Calculated properties

According to rVV10, C6HF2N3O6 (C2, No. 5) has a volume of 12 Å³/atom. At the optB88-vdW level, Ga2Pd3SnSr3 (Ima2, No. 46) (remark: doubtful: it includes the strain energy of another functional's geometry) shows an energy relative to the Amm2 order of -6.537 meV/atom. According to r2SCAN, Mg4LaGa3 (P4/mmm) has a lattice constant a of 4.504 Å, a lattice constant c of 8.889 Å, a density of 4.100 g/cm³ and a mean distance to the nearest neighbour of 2.747 Å. At the optB86b-vdW level, Ge2O8TiZr (I-4, No. 82) (-1.2% equibiaxial strain in (001)) (remark: doubtful) shows an electron effective mass of 6.46 m_e. At the HSE06 level, KAlBiH (P3m1) shows a calculated smallest direct gap of 1.318 eV and a hole mass (harmonic mean over directions) of 0.146 m_e. According to optB88-vdW, SeTeTi (P3m1, No. 156) has a formation energy of -1.0 eV/atom. At the PET-OMat-S (machine-learned potential) level, Al3Co2Ta (P4/mmm, No. 123) shows a volume of 13 Å³/atom. At the r2SCAN+rVV10 level, C2H12B2N2 (P21/c, No. 14) (remark: doubtful) shows an electron effective mass of 1.26 m_e. According to HSE06, BiFO (R-3m, No. 166) has a lattice constant a of 3.983 Å, a lattice constant c of 20.42 Å, a density of 8.664 g/cm³, a mean distance to the nearest neighbour of 2.302 Å, a shortest distance from O to its first shell of neighbours of 2.205 Å and a longest distance from O to its first shell of neighbours of 2.401 Å. Experiment gives BiFO (E0_1 type, P4/nmm) a density of 9.1 g/cm³. At the r2SCAN level, Ga2Al4P3Sb3 (P-4m2) (-3.6% biaxial strain in the (001) plane) shows an electron effective mass of 0.28 m_e. According to rVV10, Mo2Re2S7Se (P3m1, No. 156) (pressure: 1.5 GPa) has a density of states within about 0.4 eV of the Fermi level of 0.556 states/eV per atom. According to r2SCAN, ordered Cd0.4Hg0.6Te (I-4m2, No. 119) has a lowest optical phonon at the zone centre (negative if imaginary) of 18.76 cm⁻¹. At the MACE-MPA-0 (machine-learned potential) level, As2O8PbTi (P-3, No. 147) shows an elastic constant C44 of 17.21 GPa, a Poisson's ratio (Hill average) of 0.347, a longitudinal speed of sound in a polycrystal of 3.514 km/s, a transverse speed of sound in a polycrystal of 1.699 km/s and an elastic Debye temperature of 234.9 K. According to PBEsol, Cd2Pd3Sc (P4/mmm, No. 123) (lattice parameters set to Mg2ScPd3 values) has a density of states within about 0.2 eV of the Fermi level of 0.410 states/eV per atom, an elastic constant C11 of 170.4 GPa, an elastic constant C12 of 148.4 GPa, an elastic constant C13 of 157.1 GPa, an elastic constant C33 of 146.5 GPa and an elastic constant C44 of 72.63 GPa. According to r2SCAN, pyrochlore O7Ru2Y2 (-2% equibiaxial strain in (001)) has a calculated band gap of 0.0 eV. According to AM05, PdGe (F-43m) has a density of states within about 0.2 eV of the Fermi level of 0.469 states/eV per atom and a mean Fermi velocity of 9.111 10⁵ m/s.